DFT results

compound  symmetry  case  method  remark  volume [Å³ per atom]
ordered Zr0.5Ti0.5VN2  P2/m, #10  -1.2% biaxial strain in the (001) plane  r2SCAN  doubtful  9.6
Nb2Ti3W3N8  P3m1, #156  +1% biaxial strain in the (0001) plane  PBEsol  -  10.2
ordered Sn0.5Si0.125Ge0.375  P3m1, #156  +3% biaxial strain in the (0001) plane  PBEsol  -  29.4
MoSeTe  P-6m2  -  PBE+D3(BJ)  -  21.8